Computed values

r²SCAN+rVV10 shifted to the HSE06 gap run on BeAsBr (Cmcm) finished: calculated excess of the optical onset over the energy gap = 1.61 eV, direct absorption onset at α = 10 μm⁻¹ = 4.34 eV, α at 589 nm (direct transitions only) = 0.00 per μm, ideal solar cell efficiency η (thickness L = 0.5 μm, direct absorption) = 2.3 %
r²SCAN shifted to the HSE06 gap run on Li2AgSbS4 (I-4, #82) finished: calculated excess of the optical onset over the energy gap = 0.03 eV, direct absorption onset at α = 10 μm⁻¹ = 2.84 eV, α at 589 nm (direct transitions only) = 0.00 per μm, ideal solar cell efficiency η (thickness L = 0.5 μm, direct absorption) = 12.0 %
r²SCAN+U shifted to the HSE06 gap run on MnGeO4 (I41md) finished: calculated excess of the optical onset over the energy gap = 0.68 eV, direct absorption onset at α = 10 μm⁻¹ = 3.52 eV, α at 589 nm (direct transitions only) = 0.00 per μm, ideal solar cell efficiency η (thickness L = 0.5 μm, direct absorption) = 2.6 %
r²SCAN+rVV10 shifted to the HSE06 gap run on SrAgCrTe3 (P21/m, #11) finished: calculated excess of the optical onset over the energy gap = 0.40 eV, direct absorption onset at α = 10 μm⁻¹ = 1.46 eV, α at 589 nm (direct transitions only) = 21 per μm, ideal solar cell efficiency η (thickness L = 0.5 μm, direct absorption) = 11.2 %
r²SCAN shifted to the HSE06 gap run on Nb2Ru2SbAs (Pm, #6) finished: calculated excess of the optical onset over the energy gap = 1.10 eV, direct absorption onset at α = 10 μm⁻¹ = 2.30 eV, α at 589 nm (direct transitions only) = 1.4 per μm, ideal solar cell efficiency η (thickness L = 0.5 μm, direct absorption) = 9.4 %
r²SCAN+rVV10 shifted to the HSE06 gap run on Sr3SbN (P63/mmc, #194) finished: calculated excess of the optical onset over the energy gap = 0.06 eV, direct absorption onset at α = 10 μm⁻¹ = 2.25 eV, α at 589 nm (direct transitions only) = 9.2 per μm, ideal solar cell efficiency η (thickness L = 0.5 μm, direct absorption) = 29.4 %
r²SCAN+U+rVV10 shifted to the HSE06 gap run on PbInTiI6 (P1) finished: calculated excess of the optical onset over the energy gap = 0.03 eV, direct absorption onset at α = 10 μm⁻¹ = 2.73 eV, α at 589 nm (direct transitions only) = 4.6 per μm, ideal solar cell efficiency η (thickness L = 0.5 μm, direct absorption) = 22.6 %
r²SCAN shifted to the HSE06 gap run on Li2CeCu2S4 (C2/m, #12) finished: calculated excess of the optical onset over the energy gap = 0.10 eV, direct absorption onset at α = 10 μm⁻¹ = 2.08 eV, α at 589 nm (direct transitions only) = 11 per μm, ideal solar cell efficiency η (thickness L = 0.5 μm, direct absorption) = 27.4 %